Calculated properties

Compound & Symmetry & Functional & Result \\
\hline
rhombohedral ordered Sc$_{0.8}$Al$_{0.2}$N & R-3m & MACE-MPA-0 (machine-learned potential) & shear modulus (Hill average) 150.7 GPa; Young's modulus (Hill average) 364.4 GPa; elastic constant C11 424.0 GPa; elastic constant C12 117.3 GPa; elastic constant C13 84.64 GPa; elastic constant C33 457.6 GPa \\
rhombohedral AgAuI$_2$ & R3m & DFT-PBEsol & shear modulus (Hill average) 6.66 GPa; Young's modulus (Hill average) 18.92 GPa; elastic constant C11 52.04 GPa; elastic constant C12 36.28 GPa; elastic constant C13 31.51 GPa \\
tetragonal C$_2$Cr$_2$TiV & P4mm & SevenNet-0 (machine-learned potential) & shear modulus (Hill average) 67.79 GPa; Young's modulus (Hill average) 189.3 GPa; elastic constant C11 424.2 GPa; elastic constant C12 305.4 GPa; elastic constant C13 224.7 GPa; elastic constant C33 398.6 GPa \\
monoclinic AsGa$_2$N$_3$Sb$_2$ & Cm & PET-OMAD-S (machine-learned potential) & shear modulus (Hill average) 25.52 GPa; Young's modulus (Hill average) 61.73 GPa \\